## Pt2WNb (Pmmm)
DFT (PBEsol) results
energy of formation: -0.45 eV per atom